* NiAs2 (C2/c): DFT (r2SCAN) avg. NN distance at the Ni site (4 neighbors) 2.296 Å